DFT results

crystal; symmetry; method; computed band gap [eV]
K2Na(SCN)3; R3; HSE; 5.46